Calculations on H at a vacancy of Cu near Cu on Al's site in CuAl [C2/m] (replacing one 4i Al atom whose nearest neighbor is Cu at 2.43 Å, cell with β = 125°) with PBEsol + defect scattering theory (remark: not checked against measurements) yield a Tr(Δρ0)/(3c) (c → 0) of 7.39 μΩ cm per at.%. With r2SCAN + defect scattering theory, we obtain for the complex formed by a tungsten interstitial defect and a cobalt vacancy in cobalt disilicide (CoSi2) [Fm-3m] (in a hole beside the vacant site) (remark: not checked against measurements) a Δρ0/c in the dilute limit of 23.7 μΩ cm per at.%. Calculations on interstitial O in Pd2Al3 [P-3m1] (having pushed one Pd off its site) with LAK + defect scattering theory (remark: not checked against measurements; less reliable, as a host atom has left its site) yield a Tr(Δρ0)/(3c) (c → 0) of 28.7 μΩ cm per at.%. With RPBE + defect scattering theory, we obtain for an added Ru atom in Ru2Si [Pnma] (having replaced one Si by kick-out, that Si pushed off its site) (remark: not checked against measurements; less reliable, as a host atom has left its site; may depend on the cell's size) a Tr(Δρ0)/(3c) (c → 0) of 112 μΩ cm per at.%. With LAK + defect scattering theory, we obtain for Al on Si's site near Si on Ni's site in nickel disilicide (NiSi2) [Fm-3m] (remark: not checked against measurements; the real crystal may never be dilute in its defects) a Δρ0/c in the dilute limit of 18.3 μΩ cm per at.%.